YBCl (P-3m1) by r2SCAN+rVV10 -> magnetic moment per atom 0.05 Bohr magnetons per atom
Sr3H4(BH4)2 (C2/m) by r2SCAN meta-GGA -> magnetic moment per atom 0.00 Bohr magnetons per atom
HoRuIrSi2 (P4/nmm) by r2SCAN meta-GGA (remark: 4f moments left out) -> magnetic moment per atom 0.00 Bohr magnetons per atom